Calculated properties

compound & space group & experimental value & theory & result \\
\hline
Hg2O & P21/c & - & GGA-PBEsol & theoretical density 12.00 g/cm3 \\
Rb2MnCl4 & I4/mmm & density 2.96 g/cm³ (K2NiF4 type, pycnometry) & r2SCAN+U & theoretical density 2.94 g/cm3; decomposition energy ΔEd (compound minus competing phases) -5 meV atom⁻¹ \\
full-Heusler Ba2AuSb & - & - & r2SCAN+rVV10 & theoretical density 7.15 g/cm3; decomposition energy ΔEd (compound minus competing phases) 13 meV atom⁻¹; cohesive energy Ec 3.87 eV atom⁻¹ \\
K2ZnI4 & Cmcm & - & r2SCAN+rVV10 & theoretical density 3.54 g/cm3; decomposition energy ΔEd (compound minus competing phases) 55 meV atom⁻¹; cohesive energy Ec 2.55 eV atom⁻¹ \\
SiO2 & R-3 & SiO2 (phase not stated): density 2.65 g/cm³ (crystalline), cohesive energy 424 kcal/mol & r²SCAN & theoretical density 1.86 g/cm3; decomposition energy ΔEd (compound minus competing phases) 16 meV atom⁻¹; cohesive energy Ec 6.46 eV atom⁻¹ \\
Na7LiO4 & P-43m & - & r²SCAN & theoretical density 2.43 g/cm3; decomposition energy ΔEd (compound minus competing phases) 44 meV atom⁻¹; cohesive energy Ec 3.10 eV atom⁻¹ \\
HgPd3S4 & Pm-3n & - & r²SCAN & theoretical density 7.32 g/cm3; decomposition energy ΔEd (compound minus competing phases) 136 meV atom⁻¹; cohesive energy Ec 3.35 eV atom⁻¹; D(EF) 0.19 per eV per atom \\
cubic MnZrF6 & Fm-3m & density 3.177 g/cm³ (cubic, ordered ReO3 type, X-ray density) & GGA-PBE & theoretical density 3.01 g/cm3; decomposition energy ΔEd (compound minus competing phases) -55 meV atom⁻¹; cohesive energy Ec 5.37 eV atom⁻¹ \\
LiMgMoF6 & Cm & - & r2SCAN+U & theoretical density 3.67 g/cm3 \\
La2NiVO6 & P21/c & - & r²SCAN & theoretical density 6.77 g/cm3; decomposition energy ΔEd (compound minus competing phases) 24 meV atom⁻¹; cohesive energy Ec 6.41 eV atom⁻¹ \\
GaNb4Te4Se4 & F-43m & - & GGA-PBE & theoretical density 6.23 g/cm3; decomposition energy ΔEd (compound minus competing phases) -8 meV atom⁻¹; cohesive energy Ec 4.57 eV atom⁻¹; D(EF) 0.92 per eV per atom \\
NaTl2InF6 & Fm-3m & - & r2SCAN+rVV10 & theoretical density 6.94 g/cm3; decomposition energy ΔEd (compound minus competing phases) -44 meV atom⁻¹; cohesive energy Ec 3.95 eV atom⁻¹ \\
Hf2OSe3 & P21/m & - & r2SCAN+rVV10 & theoretical density 7.22 g/cm3; decomposition energy ΔEd (compound minus competing phases) 100 meV atom⁻¹; cohesive energy Ec 6.08 eV atom⁻¹ \\
LiMg2BC2 & P42/mnm & - & GGA-PBE & theoretical density 2.11 g/cm3; decomposition energy ΔEd (compound minus competing phases) 145 meV atom⁻¹; cohesive energy Ec 4.48 eV atom⁻¹ \\
CuFeSe2 & P-42m & CuFeSe2 (eskebornite, Pm-3m): density 5.35 g/cm³ (directly measured) & GGA-PBE & theoretical density 5.37 g/cm3; decomposition energy ΔEd (compound minus competing phases) -22 meV atom⁻¹; cohesive energy Ec 3.71 eV atom⁻¹ \\
β-B2O3 & Cmc21 & density 3.11 g/cm³ (B2O3-II); B2O3 (phase not stated): cohesive energy 6.467 eV per atom (heats of formation) & r²SCAN & theoretical density 3.10 g/cm3; decomposition energy ΔEd (compound minus competing phases) 11 meV atom⁻¹; cohesive energy Ec 6.71 eV atom⁻¹ \\
Sc2Zr11Al3 & I4/mmm & - & r²SCAN & theoretical density 5.62 g/cm3; decomposition energy ΔEd (compound minus competing phases) 27 meV atom⁻¹; cohesive energy Ec 5.30 eV atom⁻¹; D(EF) 1.06 per eV per atom \\
Te7SCl2 & P1 & - & r2SCAN+D4 & theoretical density 4.58 g/cm3; decomposition energy ΔEd (compound minus competing phases) 71 meV atom⁻¹ \\
Rb2Nb3Re3Te6 & P-6 & - & r²SCAN & theoretical density 7.24 g/cm3; cohesive energy Ec 4.68 eV atom⁻¹ \\
Li4BeO3 & Cccm & - & r²SCAN & theoretical density 2.19 g/cm3; cohesive energy Ec 4.50 eV atom⁻¹ \\
BaSrMnWO6 & F-43m & - & r2SCAN+U & theoretical density 6.89 g/cm3; decomposition energy ΔEd (compound minus competing phases) 19 meV atom⁻¹ \\
KNi4S4 & I4/m & - & r²SCAN & theoretical density 4.48 g/cm3; decomposition energy ΔEd (compound minus competing phases) 61 meV atom⁻¹; cohesive energy Ec 4.07 eV atom⁻¹; D(EF) 0.59 per eV per atom \\
La2Co2Ni5B6 & C2/m & - & GGA-PBE & theoretical density 7.10 g/cm3; decomposition energy ΔEd (compound minus competing phases) 78 meV atom⁻¹; cohesive energy Ec 5.70 eV atom⁻¹; D(EF) 0.65 per eV per atom \\
SiP2 & Cmm2 & - & r2SCAN+rVV10 & theoretical density 2.75 g/cm3; cohesive energy Ec 4.01 eV atom⁻¹; D(EF) 0.191 per eV per atom \\